DFT results

| Crystal | Theory | Remark | Result |
|---|---|---|---|
| Im-3m Nb(110) on P4mm PbTiO3(100) | r2SCAN+rVV10 | this method failed a lab check: work of separation | work of separation W_sep 2.32 J m-2 |
| Cmcm YGe3(010) on Pm-3m ZrIr3(100) | r2SCAN+rVV10 | - | work of separation W_sep 5.76 J m-2; shortest interatomic distance across the interface 2.54 Å; ΔΦ (YGe3 relative to ZrIr3) -0.121 eV |
| tetragonal Bi2OS2(001)/cubic calcium telluride (100) interface | r2SCAN+rVV10 | - | work of separation W_sep 0.386 J m-2; shortest interatomic distance across the interface 3.22 Å; interface dipole -0.0791 eV |
| tetragonal rubidium tetrafluoroaluminate (001)/tetragonal thallium tetrafluoroaluminate (001) interface | r2SCAN+rVV10 | - | work of separation W_sep 0.745 J m-2; shortest interatomic distance across the interface 2.70 Å; interface dipole -1.51 eV |